DFT results

Au$_2$RhIn intermetallic (space group I-4m2, no. 119) / DFT (r2SCAN) / gold 5d density of states at the Fermi energy per eV per gold atom: 0.078 / rhodium 4d density of states at the Fermi energy per eV per rhodium atom: 0.53 / indium 5s density of states at the Fermi energy per eV per indium atom: 0.059 / indium 5p density of states at the Fermi energy per eV per indium atom: 0.25
Cs$_3$GeTe$_3$ (space group C2/c, no. 15) / r²SCAN+rVV10 / average Cs Bader charge: 0.76 e / average Ge Bader charge: 0.38 e / average Te Bader charge: -0.89 e
thallium cadmium plutonium telluride (TlCdPuTe$_3$) (space group Cmcm, no. 63) / r²SCAN+rVV10 / calculated E$_g$: 0.37 eV
Sm4N2S3 (space group C2/m) / DFT (r2SCAN) / average Sm Bader charge: 1.92 e / average N Bader charge: -1.75 e / average S Bader charge: -1.39 e
Eu2PdAuIn4 (space group Amm2) / DFT (r2SCAN) / Eu 5d orbital occupancy per atom: 1.6 / europium 5d band centre (filled states only, Fermi level at zero): -2.95 eV / Eu 4f orbital occupancy per atom: 6.9 / europium 4f band centre (filled states only, Fermi level at zero): -0.31 eV / Pd 4d orbital occupancy per atom: 9.3 / palladium 4d band centre (filled states only, Fermi level at zero): -3.18 eV
rubidium europium chloride (Rb$_2$EuCl$_5$) (space group Pnma, no. 62) / r²SCAN+rVV10 / magnetisation μ$_{0M}$: 0.30 T
CsHoS2 (space group P63/mmc) / r²SCAN+rVV10 / valence-band hole effective mass within the ab plane: 0.84 m_e / hole eff. mass (c direction): 11 m_e
Ti$_2$Sn intermetallic (space group I4/mmm, no. 139) / DFT (r2SCAN) / ε″ (interband, 0.5 eV): 35 / ε″ (interband, 0.75 eV): 37 / ε″ (interband, 1 eV): 45 / ε″ (interband, 1.25 eV): 35 / ε″ (interband, 1.5 eV): 28 / ε″ (interband, 2 eV): 21
Ba2SiSe3S (space group P21/m) / r²SCAN+rVV10 / closest Si–S contact distance: 2.13 Å / closest Si–Se contact distance: 2.26 Å / closest Ba–Se contact distance: 3.18 Å
IrZn$_2$Ga intermetallic (space group P6$_3$/mmc, no. 194) / DFT (r2SCAN) / absorptive part ε$_2$ of the interband dielectric function averaged from 800 to 2500 nm: 25
Zr$_2$Ti$_5$Ni$_2$Zn intermetallic (space group P4/mbm, no. 127) / DFT (r2SCAN) / unscreened free-carrier plasma energy ħω_p: 2.70 eV / lowest principal unscreened plasma frequency: 1.52 eV / lowest plasmon energy: 15.48 eV / localised surface plasmon Q factor (−ε$_1$/ε$_2$) for 633 nm light: 0.05 / solar absorptance of an opaque sample: 40 % / T$_{lum}$ (film thickness 10 nm): 20 %
La6BiSe5 (space group C2/m) / r²SCAN+rVV10 / lanthanum 5d density of states at the Fermi energy per eV per lanthanum atom: 0.74 / lanthanum 4f density of states at the Fermi energy per eV per lanthanum atom: 0.17 / bismuth 6s density of states at the Fermi energy per eV per bismuth atom: 0.002 / bismuth 6p density of states at the Fermi energy per eV per bismuth atom: 0.13 / selenium 4p density of states at the Fermi energy per eV per selenium atom: 0.055